Q: What does DFT-r2SCAN give for Ni6SbSn (#25)?
A: The net magnetic moment μ is 0.0 μB per atom.

Q: What does DFT-r2SCAN give for As4Si3(311) (#215) (remark: may be polar)?
A: The surface energy per unit area is 0.9 J/m².

Task: estimate the DFT-PBEsol result for the (100) surface of ZrAuGa2 (P4/mmm).
Answer: surface energy per unit area 1.6 J/m²

Q: What does DFT-r2SCAN give for Mg3OSc6(10-11) (#166) (remark: on (10−11), nearest to Sc)?
A: The final-state energy for H2 dissociation onto adjacent sites (r2SCAN) is -1.79 eV.